DFT results

amorphous SiO2 with 4.1 OH per nm², band of the twist of CH2 bonded to C and N (mixed with the rock of CH3 bonded to C; the lower in wavenumber of 2 such; one mode per cell) at the reacting site before the step (O)2Hf(NEtMe)2* + H2O → (O)2Hf(NEtMe)(OH)* + HNEtMe (earlier: Hf(NEtMe)4 binds at O-H and loses NEtMe as HNEtMe, then the grafted group loses NEtMe as HNEtMe to another O-H), 1.5 nm² cell by r2SCAN+rVV10 (remark: not checked against measurements; one small patch, and a learned potential made the glass) → IR intensity per cell with the field normal to the surface 0.1 km/mol